[BEEF-vdW] ZrTa2AlC2 (space group P63/mmc): volume = 14.0 Å³/atom
[hybrid DFT (HSE06)] tetragonal Sr₂HFCl₂ (space group P4̄m2) (remark: without LO-TO splitting): highest zone-center phonon = 897 cm-1
[N12] trigonal PtNiSi (space group P3m1), under uniaxial strain of +3.6% in the [11̄00] direction (remark: doubtful: it relaxed to a cell whose proportions differ from the given one's by over 8%): volume = 12.9 Å³/atom
[DFT (r2SCAN)] VNi5 (space group C2/m), +1% uniaxial strain along [001] (remark: without LO-TO splitting): highest zone-center phonon = 283 cm-1